crystal	space group	system	experiment	theory	ionization potential [eV]
ordered Si₀.₅Ge₀.₂₅Sn₀.₂₅(1 0 0) surface	Ama2, No. 40	H-passivated thin film, t = 6.0 Å	-	HLE17	6.18
Hg2 Se3 Te2 Zn3(0 1 0) surface	Cm, No. 8	4.2-Å-thick slab	-	PBEsol	5.43
KSnF3	R-3	(10-11) surface, 21.4 Å film	-	HISS	6.04
ZnSe (zinc selenide)	R3m, No. 160	(112̄0) face, 8.0-Å-thick slab	ZnSe (F-43m): ionisation energy 6.76 eV	r2SCAN	6.06
K2 Nb1 O4 Rb1(1 0 0) surface	I4̄2m, No. 121	11.8-Å-thick slab	-	HISS	6.58
KBiS₂ (potassium bismuth sulfide)	P3̄m1, No. 164	(112̄0) face, 8.1-Å-thick slab	-	PBEsol	4.56
RbNa5As2	Immm	(010) surface, 13.4 Å film	-	r2SCAN	2.63
Pb3 S2 Se1(0 1 0) surface	Immm, No. 71	12.0-Å-thick slab	-	LDA	4.74